Calculated properties

Crystal, Case, Method, Remark, Result
alpha-cristobalite SiO2 (101) surface carrying 4.9 × 10¹⁴ single silanols/cm², "band of the antisymmetric C-H stretch of CH3 bonded to Si (6 modes per cell) at the reacting site after the step Hf-O-H* + SiMe3(NMe2) → Hf-O-SiMe3* + HNMe2 (earlier: HfCl4 binds at O-H and loses Cl as HCl, then H2O replaces the grafted group's Cl with OH, releasing HCl (three times)), 1.6 nm² cell", GGA-PBEsol, "not checked against measurements; another conformer than in r2SCAN+rVV10; a dipole slope is far from the other methods'; the product may have lower forms; rough, from few k-points", in-plane IR intensity per cell (x + y) 330 km/mol
Ru(0001) with no preadsorbed species, "band of the C-H stretch of CH3 bonded to C (the highest in wavenumber of 3 such; 2 modes per cell) at the reacting site after the step Cu(acac)2 → Cu(acac)* + acac*, 1.0 nm² cell", r2SCAN+rVV10, not checked against measurements; the product may have lower forms, "infrared intensity I⊥ (per cell, field perpendicular to the surface plane) 9.6 km/mol"
amorphous InGaZnO4 surface model (OH coverage = 6.9 nm⁻²), "band of the rock of CH3 bonded to N (the 2nd highest in wavenumber of 4 such; one mode per cell) at the reacting site before the step O-H* + O-SiMe2(NMe2)* → (O)2SiMe2* + HNMe2 (earlier: SiMe2(NMe2)2 binds at O-H and loses NMe2 as HNMe2), 1.2 nm² cell", r2SCAN+rVV10, "not checked against measurements; one small patch, and a learned potential made the glass", "infrared intensity I⊥ (per cell, field perpendicular to the surface plane) 2.2 km/mol"
otherwise H-passivated (110) surface of Si, "band of the bend of SiH bonded to three Si (8 modes per cell) beside the reacting site before the step GaCl3(g) → GaCl2* + Cl* (at two bonded surface atoms (bare Si and bare Si)), 1.3 nm² cell", r2SCAN+rVV10, not checked against measurements, "infrared intensity I⊥ (per cell, field perpendicular to the surface plane) 4.6 km/mol"
β-Si3N4(0001) functionalized with NH2 at 6.0/nm² and NH at 6.0/nm², "band of the bend of NH bonded to two Si (one mode per cell) at the reacting site after the step N-H* + N-HfCl3* → (N)2HfCl2* + HCl (earlier: HfCl4 binds at N-H and loses Cl as HCl), 1.5 nm² cell", rev-vdW-DF2, not checked against measurements; the product may have lower forms, "infrared intensity I⊥ (per cell, field perpendicular to the surface plane) 5.1 km/mol"
"hydroxylated α-Al2O3(0001), with 15.3 bridging OH per nm²", "band of the antisymmetric deformation of CH3 bonded to O (mixed with the umbrella of CH3 bonded to O; 4 modes per cell) at the reacting site after the step O-H* + SiPh(OMe)3 → O-SiPh(OMe)2* + MeOH, 1.4 nm² cell", rev-vdW-DF2, not checked against measurements; the product may have lower forms, "infrared intensity I⊥ (per cell, field perpendicular to the surface plane) 4.0 km/mol"